Calculated properties

When a self-supporting (101)-cut sheet of tetragonal anatase (I41/amd) TiO2 made up of 6 layers of cations ((2×1) surface supercell, unpassivated, 2 Dy_Ti + 1 V_O per 39 Å², dopants in the top cation layer) is calculated with r2SCAN+rVV10 (remark: not checked against measurements), the solution energy (taking up bixbyite Dy2O3 and giving off rutile TiO2) is 0.653 eV per Dy and the change in vacuum-level discontinuity on dopant incorporation (surface near the dopants minus remote surface) is -1.22 eV.